Cd₂SSe in P6₃mc by PBE0 -> theoretical minimum vertical band gap 2.319 eV